First-principles data

According to LAK on r2SCAN geometries, a Ga atom (bonded to 4 O; 3.95 Å from the defect) at an O vacancy (charge 0; the missing O was bonded to 2 In, 1 Ga and 1 Zn; nearest metals In at 1.8 Å, Zn at 1.9 Å, Ga at 2.2 Å, In at 2.7 Å and Zn at 3.2 Å) in non-crystalline InGaZnO4 (remark: such values missed their lab check; a learned potential made the glass) has a ⁷¹Ga QCC (C_Q) of 25.9 MHz.
According to r²SCAN, a Ga atom (bonded to 4 O; 3.85 Å from the defect) at interstitial H (charge -1; as H on metal; nearest metals In at 1.7 Å, Ga at 2.5 Å, Ga at 2.6 Å, Ga at 3.3 Å and Ga at 3.3 Å) in amorphous 2:2:1 indium-gallium-zinc oxide (remark: such values missed their lab check; a learned potential made the glass; the structure isn't a minimum in HSE06; usually not the lowest form at this charge) has a ⁷¹Ga QCC (C_Q) of 17.1 MHz and an EFG asymmetry parameter η of 0.63.
At the r²SCAN level, a Ga atom (bonded to 4 O; 3.47 Å from the defect) at interstitial H (charge +1; as a hydroxyl; nearest metals Ga at 2.4 Å, Zn at 2.7 Å, In at 2.7 Å, Ga at 2.8 Å and In at 3.0 Å) in amorphous 1:2:1 indium-gallium-zinc oxide (remark: such values missed their lab check; a learned potential made the glass) shows a ⁷¹Ga QCC (C_Q) of 10.9 MHz and an EFG asymmetry parameter η of 0.83.
At the HSE06 on r2SCAN geometries level, a Ga atom (bonded to 4 O; 3.66 Å from the defect) at an O vacancy holding one H (charge +1; as H on metal; the missing O was bonded to 3 Ga; nearest metals Ga at 1.8 Å, Ga at 2.2 Å, Ga at 2.3 Å, Ga at 2.8 Å and Ga at 3.4 Å) in indium gallium oxide (amorphous, 1 In per 5 Ga) (remark: such values missed their lab check; a learned potential made the glass) shows a ⁷¹Ga QCC (C_Q) of -15.1 MHz.